Crystal, System, Method, Remark, Result
reaction MoH2Cp2* → MoHCp2* + H* on Mo(321), -, rev-vdW-DF2, "this method missed its lab check; the barrier may be too low, as DFT didn't follow the whole path; it probably has a faster way to split", activation energy from the adsorbed reactant 0.08 eV; E_TS relative to the gas-phase reactant -4.48 eV
SiH4* → SiH3* + H* on acac-precovered Rh(111) (1.9 acac/nm²), "1.57 nm² cell, acac: acetylacetonate", rev-vdW-DF2, this method missed its lab check on clean surfaces' barriers; an adsorbed state may be short-lived; it may split as it lands; the saddle is mainly another motion than the bond's breaking, activation energy from the adsorbed reactant 0.03 eV
reaction Ru(chd)* → Ru* + chd* on Ru(10-15), "chd: 1,3-cyclohexadiene", r2SCAN+rVV10//rev-vdW-DF2, the same calculation in rev-vdW-DF2 missed its lab check, activation energy from the adsorbed reactant 0.64 eV
surface reaction IrO(hfac)(ads) → IrO(ads) + hfac(ads) on Ir(111), hfac: hexafluoroacetylacetonate, rev-vdW-DF2, this method missed its lab check, activation energy from the adsorbed reactant 0.50 eV